- Rb2AuAs [Cmcm]: PBEsol enthalpy of formation -0.46 eV per atom
- L10 IrV, under +1.8% shear between [110] and [001]: PBEsol+D3(BJ)-ATM frequency of the lowest Γ-point optical mode (negative values denote imaginary frequencies) 187.1 cm⁻¹